Computed values

- bare TiN(100), surface Ti atom (bonded to 5 N, and to O of the adsorbate; 0.5 Å above the adsorbate-free surface's top heavy atom) beside adsorbed atomic O, coverage 0.86 per nm²: PBEsol ΔSCF on r²SCAN+rVV10 geometries (remark: its lab check passed, but had no case like this; a bond of the surface opens) Ti 2p3/2 CLS relative to the substrate component 0.22 eV